At the r2SCAN level, KGeON (Pca21) shows a net magnetic moment μ of 0.00 Bohr magnetons per atom.
At the HSE06 level, Lu6Sr2O11 (C2/m) shows a net magnetic moment μ of 0.00 Bohr magnetons per atom.
At the PBE level, SrHg (Pm-3m) shows a net magnetic moment μ of 0.00 Bohr magnetons per atom.
According to r2SCAN, UMo2Ir9 (R-3m) has an atomic volume of 15.0 Å3/atom.
According to r2SCAN, Os2GdB2 (Fddd) has a largest local moment of 7.00 μ_B, a spontaneous magnetization of 1.11 T, a magnitude of the spin polarisation P at the Fermi energy of 15 % and an energy advantage of parallel spin alignment over the best alternative arrangement of 3 meV per magnetic atom.
At the HSE06 level, MnTe2 (P-3m1) shows an E_form of -0.35 eV atom⁻¹. In the lab, MnTe2 (Pa-3) shows a formation enthalpy of -30 kcal/mol, or -0.434 eV/atom (298 K).
According to r2SCAN, Ru3Ni2Hf3B2 (Pbam) has a D_calc of 12.19 g/cm3, a crystal binding energy relative to isolated atoms of 6.64 eV atom⁻¹ and a DOS at EF of 0.32 per eV per atom.
According to r2SCAN+U, CdHfF6 (R-3) has a net magnetic moment μ of 0.00 Bohr magnetons per atom.
At the PBEsol level, TiPd (P21/m) shows an E_form of -0.57 eV atom⁻¹.
At the r2SCAN level, Zr6O (R-3) shows a net magnetic moment μ of 0.00 Bohr magnetons per atom.
At the PBE level, AlCoTh (P-62m) shows an atomic volume of 19.0 Å3/atom.
At the PBEsol, Reuss's bound at 300 K level, AgIO3 (P212121) shows a BR (300 K, PBEsol) of 30.3 GPa.
At the PBEsol+DMFT at 600 K with U = 5.5 eV, paramagnetic level, MgAgCs2F6 (P4/mmm) (u: 5.5, double counting: following, kelvin: 600) shows an Eg (DMFT, paramagnetic) of 1.5 eV, a maximum persistent local moment μ_loc (one Cartesian component, paramagnetic DMFT) of 0.8 μ_B and a max. local √⟨m_z²⟩ (DMFT) of 0.93 μ_B.
According to PBE, FeVB8 (P2/m) has a net magnetic moment μ of 0.00 Bohr magnetons per atom.
According to r2SCAN+U+rVV10, MoCl5 (Pnna) has a net magnetic moment μ of 0.00 Bohr magnetons per atom.
According to r2SCANh, HfO2 (Pca21) has an E_form of -3.81 eV atom⁻¹. Experiment gives HfO2 (phase not stated) a formation enthalpy of -273.6 kcal/mol (298.15 K, combustion calorimetry).